With DFT-r2SCAN, we obtain for the (100) surface of Fe5Rh (space group C2/m) (4.3 Å film) a magnetic moment of 2.72 μB/atom.
With DFT-r2SCAN, we obtain for the (11-20) face of hexagonal VMoCr2N4 (space group P-6m2, no. 187) (6.9 Å slab) (remark: doubtful) a magnetic moment of 0.68 μB/atom.
Calculations on tetragonal Ga2Co3Mn (space group P4/mmm, no. 123) with DFT (LDA) yield a magnetic moment of 0.72 μB/atom.
With r2SCAN+rVV10, we obtain for monoclinic CrCu2Cs2Te4 (space group C2/m, no. 12) a magnetic moment of 0.31 μB/atom.
With DFT-HSE06, we obtain for the (11-20) face of trigonal NiFe2Mn (space group P3m1, no. 156) (3.7 Å slab) a magnetic moment of 2.89 μB/atom.
Calculations on the (010) face of monoclinic Co5Ir (space group Cm, no. 8) (7.6 Å slab) with DFT-PBEsol yield a magnetic moment of 1.55 μB/atom.
Calculations on the (001) face of monoclinic FeKCl4 (space group P21/c, no. 14) (14.6 Å slab) with DFT-HSE06 yield a magnetic moment of 0.83 μB/atom.
With DFT (LDA), we obtain for the (10-10) face of hexagonal InRhU (space group P-62m, no. 189) (18.5 Å slab) a magnetic moment of 0.66 μB/atom.
With DFT-HSE06, we obtain for the (100) surface of Co2PtNi3Al6 (space group P2/m) (6.1 Å film) a magnetic moment of 0.23 μB/atom.
Calculations on the (10-11) face of hexagonal Ni6TiGe6 (space group P6/mmm, no. 191) (7.5 Å slab) with DFT-PBEsol yield a magnetic moment of 0.00 μB/atom.
With DFT-HSE06, we obtain for the (001) face of tetragonal Pt2Fe (space group I4/mmm, no. 139) (11.3 Å slab) a magnetic moment of 1.35 μB/atom.
With DFT-PBEsol, we obtain for the (100) face of orthorhombic PtCo4Ir2 (space group Imm2, no. 44) (6.5 Å slab) (remark: doubtful) a magnetic moment of 1.04 μB/atom.
Calculations on orthorhombic MnErO3 (space group Pnma, no. 62) with DFT-PBEsol yield a magnetic moment of 1.25 μB/atom.
With DFT-PBEsol, we obtain for the (001) face of B20 CrGe (space group P213, no. 198) (7.1 Å slab) (remark: doubtful) a magnetic moment of 0.00 μB/atom.
Calculations on the (100) surface of UCu2Si2 (space group I4/mmm) (3.9 Å film) with DFT-HSE06 yield a magnetic moment of 0.62 μB/atom.
Calculations on tetragonal NiCsC2N2Br (space group I4/mmm, no. 139) with DFT (LDA) yield a magnetic moment of 0.14 μB/atom.
Calculations on the (100) surface of Nb4CrN5 (space group I4/m) (6.9 Å film) with DFT-HSE06 yield a magnetic moment of 0.30 μB/atom.
Calculations on orthorhombic Mn3Hf2Ge4 (space group Fmmm, no. 69) with DFT (LDA) yield a magnetic moment of 0.52 μB/atom.
With DFT-r2SCAN, we obtain for the (11-20) face of hexagonal Gd2O2S (7.6 Å slab) a magnetic moment of 2.80 μB/atom.
With DFT-HSE06, we obtain for a (001) slab of Al3Fe4 (≈10-Å-thick layer, film plane {100} in the underlying cubic frame) a magnetic moment of 1.42 μB/atom.
With DFT-HSE06, we obtain for tetragonal V2BiDyO8 (space group I-4m2, no. 119) a magnetic moment of 0.42 μB/atom.
Calculations on the (100) face of tetragonal Fe2Ba2OSe2F2 (space group I4/mmm, no. 139) (6.2 Å slab) with HISS yield a magnetic moment of 0.83 μB/atom.
With BEEF-vdW, we obtain for CoNiZnGe (space group F-43m) a magnetic moment of 0.23 μB/atom.
Calculations on the (311) surface of L12 MnNi3 (space group Pm-3m) (6.3 Å film) with DFT-r2SCAN yield a magnetic moment of 1.53 μB/atom.
Calculations on Co3Ni5 (space group Cmmm) with DFT (LDA) yield a magnetic moment of 1.00 μB/atom.
Calculations on FeCo4Ni8 (space group C2/m) with DFT-PBEsol yield a magnetic moment of 1.10 μB/atom.
With DFT-HSE06, we obtain for orthorhombic CoTiSr2Ba2O8 (space group Amm2, no. 38) a magnetic moment of 0.07 μB/atom.
Calculations on V2GeO6 (space group C2/m) with DFT-r2SCAN yield a magnetic moment of 0.22 μB/atom.
With DFT-r2SCAN, we obtain for tetragonal NiCo4Rh2Ir (space group I4/mmm, no. 139) a magnetic moment of 1.43 μB/atom.
Calculations on the (110) face of cubic InPd2Mn (space group Fm-3m, no. 225) (4.5 Å slab) with DFT-HSE06 yield a magnetic moment of 1.23 μB/atom.
With PBEsol+SOC, we obtain for orthorhombic Al6NiFe5 (space group Cmmm, no. 65) a magnetic moment of 0.20 μB/atom.
With HISS, we obtain for the (001) face of orthorhombic VIn2O5 (space group Cmcm, no. 63) (15.4 Å slab) a magnetic moment of 0.12 μB/atom.